Q: What does r2SCAN give for orthorhombic Hf$_{4}$Ru$_{3}$Co in Pmmm, No. 47?
A: The magnetization M is 0.15 μB/atom.

Task: estimate the r2SCAN result for monoclinic CdMnTe$_{2}$ in Cm, No. 8.
Answer: formation energy from the elements -0.58 eV atom⁻¹

Q: What does DD-r2SCANH give for Cs2NaScCl6 double perovskite in Fm-3m (-2% biaxial strain in the (001) plane)?
A: The calculated electronic band gap is 7.60 eV.

Task: estimate the PBEsol result for monoclinic K$_{2}$SnSeTe in P2$_{1}$/m, No. 11 (+1.5% [010] uniaxial strain).
Answer: volume per atom 38.3 A^3/atom

Task: estimate the LDA result for trigonal NbMo$_{2}$CrN$_{4}$ in P3m1, No. 156.
Answer: DOS near E$_{F}$ (about ±0.2 eV) 0.545 states/eV per atom

Q: What does r2SCAN give for trigonal Ru$_{3}$Ag$_{2}$Co$_{7}$ in P3m1, No. 156?
A: The DOS near E$_{F}$ (about ±0.4 eV) is 0.859 states/eV per atom, the spin polarization near the Fermi level is -34.59 % and the largest single-site spin moment (m$_{max}$) is 1.920 μB.

Q: What does HSE06 give for Ga2Al2PSb3 in P1 (P1 order with 42% unlike pairs)?
A: The formation energy from the elements is -0.31 eV atom⁻¹.

Task: estimate the PBEsol result for tetragonal LiCd$_{2}$AlSe$_{4}$ in I$\bar{4}$, No. 82.
Answer: m$_{h}$* (harmonic average over directions) 0.422 m_0, Hill shear modulus 16.51 GPa, VRH-averaged elastic modulus E 44.14 GPa, C$_{11}$ 58.85 GPa and C$_{12}$ 39.67 GPa

Q: What does r2SCAN give for Cr2NiAu in P4/mmm (+2.4% uniaxial strain along [110], other dimensions held)?
A: The magnetization M is 0.00 μB/atom.

Task: estimate the PBEsol result for V5CuCo4 in P4/mmm.
Answer: C$_{33}$ 333.6 GPa, C$_{44}$ 118.4 GPa, Voigt-Reuss-Hill Poisson ratio ν$_{VRH}$ 0.360, isotropic aggregate V$_{P}$ 6.359 km/s, polycrystalline shear wave velocity 2.974 km/s and elastic Debye temperature θ$_{D}$ 442.3 K

Task: estimate the HSE06+D3 result for orthorhombic C$_{6}$H$_{3}$I$_{3}$ in P2$_{1}$2$_{1}$2$_{1}$, No. 19 (pressurized to 4.5 GPa).
Answer: softest optical mode frequency at q = 0 (negative if unstable) 32.40 1/cm

Q: What does rev-vdW-DF2 give for monoclinic Zr$_{3}$PtS$_{4}$Te$_{4}$ in P2/m, No. 10?
A: The DOS near E$_{F}$ (about ±0.4 eV) is 0.369 states/eV per atom.